Calculated properties

Crystal; Symmetry; System; Functional; Remark; Result
GaN; -; Co-for-Ga substitution, charge state +2, free-carrier scattering neglected, defect concentration 1 × 10²⁰ cm⁻³, directionally averaged; PBEsol (partly with r²SCAN force constants) + T-matrix and Boltzmann transport; "the same calculation in r2SCAN missed its lab check on dopants that give free carriers; the defect's scattering is probably a little low; the change in the bonds probably reaches beyond the atoms calculated; from a small supercell, whose images affect the defect strongly"; "LTC at 300 K with a 20 nm boundary MFP 16.6 W/m·K; LTC at 300 K with a 100 nm boundary MFP 38.8 W/m·K; LTC at 300 K with a 1000 nm boundary MFP 82.7 W/m·K"
Si vacancy near the interface between SiO2 and relaxed Si0.5Ge0.5(001); -; 0.8 Å into the Si0.5Ge0.5 from interface 2, at a site bonded to 1 Ge + 2 O + 1 Si; HSE06; "one site in one model; the defect moves or rebonds away from this site; this method missed its lab check"; "trap energy ET − Ev in Si0.5Ge0.5 band-edge reference, vertical transition -1 → -2 0.76 eV; E(q = -2, geometry of q = -1) − E(q = -2, relaxed geometry) 0.13 eV; trap energy ET − Ev in Si0.5Ge0.5 band-edge reference, vertical transition -2 → -1 0.45 eV; E(q = -1, geometry of q = -2) − E(q = -1, relaxed geometry) 0.18 eV; ΔQ (-1/-2) 3.9 amu^½ Å"
clean β-Si3N4(0001) surface; -; "band of the rock of CH3 bonded to N (mixed with the antisymmetric N-C stretch of CH3 bonded to N; the 3rd highest in wavenumber of 3 such; one mode per cell) at the reacting site after the step SiMe3(NMe2) → SiMe3* + NMe2*, slab model with a cell area of 1.5 nm²"; r²SCAN+rVV10; "such values missed their lab check in r2SCAN+rVV10; the product may have lower forms"; "harmonic vibrational frequency 1084 cm⁻¹; vibrational wavenumber in the harmonic approximation with hydrogen exchanged for deuterium 837 cm⁻¹"
the reactant complex of the gas-phase ligand exchange Cu(P(CH3)3)(acac) + Si2H6 → CuH(P(CH3)3) + CH3C(O)CHC(CH3)OSiH2SiH3; -; "singlet; acac: acetylacetonate"; ωB97X-D3(BJ); -; "separation of the silicon and oxygen atoms between which the reaction forms a bond 2.91 Å; Si-O Mayer bond order (bond formed by the reaction) 0.00"
hexagonal NNb; P-6m2; Ga diffusion by exchange with a vacancy, substitutional on the Nb site, paired with a Nb vacancy, chemical potentials limited by the elemental phases or spontaneous vacancy formation, competing compounds neglected; optB86b-vdW on r²SCAN geometries; "the same calculation in r2SCAN missed its lab check; diffusion in real samples may be far faster"; "Q with thermal equilibrium vacancies (Nb-rich limit) 6.03 eV; Q with thermal equilibrium vacancies (N-rich limit) 3.36 eV"
a single Ge adatom on monolayer MoSe2; -; -; HSE06+D3(BJ)//r²SCAN+rVV10; "not checked against measurements; functionals disagree on its spin"; adatom adsorption energy E_ads (gas-phase atom as zero, negative if bound) -1.370 eV
α-In2Se3-type monolayer of Ga2SSe2 (S-Ga-Se-Ga-Se from the bottom); -; reaction coordinate s = path length over all atoms, coherent switching at fixed lattice starting with the fourfold metal below and sixfold above, polar form: fourfold metal below; r²SCAN+rVV10; not checked against measurements; "electric potential of the vacuum above relative to the vacuum below at s = 0.34 Å -1.14 V; electric potential of the vacuum above relative to the vacuum below at s = 0.67 Å -0.99 V; electric potential of the vacuum above relative to the vacuum below at s = 1 Å -0.75 V; electric potential of the vacuum above relative to the vacuum below at s = 1.33 Å -0.47 V; electric potential of the vacuum above relative to the vacuum below at s = 1.65 Å -0.20 V; electric potential of the vacuum above relative to the vacuum below at s = 1.97 Å 0.05 V"
α-AlF3(01-12) at its sixfold-coordinated site; -; ligand transfer F* + Ga(NMe2)3 → NMe2* + GaF(NMe2)2, which hands NMe2 to a top Al atom (originally bonded to 6 F), in-plane supercell area: 1.92 nm2; HSE06-D3(BJ)//r²SCAN+rVV10; "r2SCAN+rVV10 missed its lab check on barriers; the saddle may be that of another motion"; "activation energy from the adsorbed state 1.86 eV; energy of the TS referenced to the separated reactants -1.29 eV; Ea,rev (from the adsorbed products) 0.75 eV; largest cumulative energy rise from any state to a later one on the reaction and desorption pathway 3.74 eV"
wurtzite AlN with Ca on 16.7% of the cation sites and Hf on 16.7% of the cation sites; -; (0001) film at -1% biaxial strain, one quasi-random Al32Ca8Hf8N48 cell, uniform polarization reversal through the layered hexagonal structure; r²SCAN+rVV10; "this method missed its lab check; real films switch at far lower fields"; "Ec,int from the path's maximum slope, forward direction 31.6 MV/cm; intrinsic Ec from the steepest slope of the path (backward) 31.8 MV/cm"
monoclinic ZrO2; P21/c; Y on Zr's site next to Y on Zr's site, charge -1, spin 1/2, about C1 symmetry, nucleus: O with 2 Zr at 2.00 to 2.10 Å and 1 Y at 2.18 Å, 2.86 Å from the atom with the most spin; HSE06; this charge is never the stable one; p-orbital spin population in the atom's PAW sphere 0.018 electrons
Cu; Fm-3m; randomly placed Co atoms on Cu sites, 2.9 per 100 lattice sites, begun with parallel moments; PBEsol; a cell was relaxed with other moments than it ended with; "r.m.s. atomic displacement √⟨u²⟩ relative to the lattice sites 0.01 Å; largest principal strain against the perfect crystal at equal volume, in any cell, uncertain by up to 2 points 1.3 %"
m-HfO2 (-111) slab in vacuum (P21/c, 6 cation layers); -; 2 Hf of the second cation layer replaced by Nd, with 1 O vacancy, per 44 Å² cell, no adsorbates; r²SCAN+rVV10; "this method missed its lab check; includes a move of the O vacancy to the surface"; Nd dopant segregation energy from the center of the film (negative favors segregation) -0.470 eV per Nd
C diffusion along the Mo(110)/Ta-terminated WC-type TaN(0001) coincidence interface; -; 15:14 coincidence cell, rotation angle 0.4°, TaN strained by 1.4% and -0.7%; PBEsol; "the same calculation in r2SCAN missed its lab check; an idealized interface"; "[-111] diffusion activation energy, migration plus any defect formation 2.93 eV; [1-12] diffusion activation energy, migration plus any defect formation 2.93 eV; activation energy difference relative to bulk diffusion, along the easiest direction 1.60 eV; activation enthalpy of s·δ·Dgb relative to volume diffusion, lowest-energy direction -0.53 eV"
amorphous In-Ga-Zn oxide (In:Ga:Zn = 2:3:1); -; "O atom (bonded to 2 In, 1 Ga and 1 Zn; 3.45 Å from the defect) at an O vacancy (charge 0; the missing O was bonded to 2 In, 1 Ga and 1 Zn; nearest metals Zn at 1.4 Å, In at 1.8 Å, In at 2.3 Å, Ga at 2.7 Å and Ga at 3.8 Å)"; HSE06 on r²SCAN geometries; "such values missed their lab check; a learned potential made the glass"; ¹⁷O quadrupolar coupling constant C_Q 3.35 MHz
Hf diffusion along the Σ11 (113)[1-10] symmetric tilt grain boundary in fcc Rh; -; -; PBEsol; the same calculation in r2SCAN missed its lab check; energy of the segregated solute minus that at its most stable site in bulk Rh -0.27 eV
second transition state in the aqueous cleavage of the Si-Si bond of SiH(OSiH3)(SiH3)-SiH3 (a cluster model of silicon's native oxide) by NH2O⁻; -; "3 further explicit waters, etchant at 1 mol/L, associative path; at this point: Si-Si breaks"; B3LYP-D4/C-PCM; -; "Si–Si(leaving group) distance 3.157 Å; imaginary frequency magnitude 69 cm⁻¹"
ZrSi2; Cmcm; Hf migration by the vacancy mechanism, on Zr's site, paired with a vacancy of Zr, axes c < a < b; r²SCAN; this method missed its lab check; Q at fixed vacancy concentration 5.23 eV
amorphous indium gallium zinc oxide with an atomic ratio of In:Ga:Zn = 2:1:2; -; "O atom (bonded to 2 In, 1 Ga and 1 Zn; 3.50 Å from the defect) at an O vacancy holding one H (charge -1; as H on metal; the missing O was bonded to 3 In and 1 Ga; nearest metals Ga at 1.8 Å, In at 2.2 Å, In at 2.4 Å, In at 2.5 Å and Ga at 3.4 Å)"; HSE06 on r²SCAN geometries; "such values missed their lab check; a learned potential made the glass; it may ionize in a larger cell; metals trap two of the electrons, and in HSE06 such forms are almost never as stable as charge +1"; ¹⁷O quadrupolar coupling constant C_Q 1.67 MHz
gas-phase dissociative ionization e⁻ + Pt(CO)3(NMe3) → Pt(CO)3 + NMe3⁺ + 2 e⁻; -; -; ωB97M-V//ωB97X-D3(BJ); not checked against measurements; minimum energy thermochemically required for the reaction at 0 K 8.11 eV
α-cristobalite SiO2(101) slab with 4.9 single Si–OH groups per square nanometer of surface; -; "reaction O-B(OiPr)2* + H2O → O-B(OH)(OiPr)* + iPrOH (co-reactant's ligand exchange; following O-H* + B(OiPr)3 → O-B(OiPr)2* + iPrOH; the grafted B is bonded to one O of the surface), computational cell spanning 1.63 nm^2"; HSE06-D3(BJ)//r²SCAN+rVV10; -; "calculated thin-slab Eg including surface states prior to reaction 6.89 eV; pre-reaction HOMO level of the slab relative to E_vac -7.97 eV; E_LUMO − E_vac of the slab before reaction -1.08 eV; calculated E_gap (thin slab, incl. surface states, TS) 6.41 eV; calculated band gap of the thin slab after the reaction step (surface states included, any gas-phase product removed) 6.93 eV; highest occupied level of the slab relative to the vacuum level after the reaction and removal of any gaseous product -8.36 eV"
α-Al2O3; R-3c; C on O's site next to F on O's site, charge +1, spin 1, about C1 symmetry, nucleus: O with 4 Al at 1.84 to 2.01 Å, 2.73 Å from the atom with the most spin; HSE06; the ground state is unsure; "isotropic part of the ¹⁷O hyperfine tensor -13.0 MHz; anisotropic ¹⁷O hyperfine coupling constant b (A∥ = a + 2b) -3.58 MHz; electric quadrupole interaction constant eQV_zz/h of O-17 2.40 MHz; η_EFG 0.55; ∫(ρ↑ − ρ↓) dV over the atom's Voronoi cell 0.044 electrons; s-orbital spin population in the atom's PAW sphere 0.003 electrons"
the aqueous cleavage of the Si-O bond of SiF3-OSiH3 (a cluster model of SiO2) by OH⁻; -; 1 further explicit water, etchant at 1 mol/L, associative path; r²SCAN-D4/SMD//B3LYP-D4; "this method missed its lab check; with so few waters the barrier may be far off"; "Gibbs free energy barrier at 25 °C (largest rise from the reactants or any preceding minimum) 77.2 kJ/mol; base-10 logarithm of the per-bond Eyring rate in s⁻¹ at 25 °C and an etchant concentration of 1 mol L⁻¹ -0.7"
rutile GeO2; P42/mnm; Al on Ge's site next to interstitial H, charge 0, C1 symmetry, local vibrational mode: the 3rd highest of 4, a bend or wag of H across its bond to O; r²SCAN; may lie within the host's longitudinal optical band; "harmonic frequency 888 cm⁻¹; harmonic wavenumber after ¹⁶O → ¹⁸O isotopic substitution of one oxygen atom 0.98 Å from the defect's hydrogen 884 cm⁻¹"
bcc W Σ3 (112)[1-10] symmetric tilt grain boundary containing Cl solute; -; solute at its minimum-energy site, area per solute 0.74 nm²; r²SCAN; -; "minimum Cl-W distance from the solute 2.38 Å; Bader charge of the Cl solute -0.79 e; atomic volume of the Cl solute (Voronoi) 16.3 Å3"